DFT results

| compound | symmetry | system | observed | theory | result |
|---|---|---|---|---|---|
| GaAl2Sb3 | Cc | (010) surface | - | r2SCAN+rVV10 | surface energy γ 0.71 J m-2 |
| CoBe5 | F-43m | - | CoBe5 (phase not stated): density 3.446 g/cm³ (X-ray density) | OFR2 | mass density 3.57 g/cm^3; DOS at the Fermi level 0.47 per eV per atom |